Calculated properties

According to DFT-PBEsol, the W_Si substitutional defect at the (110) twin boundary of MnP-type NiSi (with 1.47 solute atoms per square nanometre) (remark: not checked against measurements) has a segregation energy at the most favorable site relative to the corresponding bulk NiSi site, negative if segregating of -1.33 eV.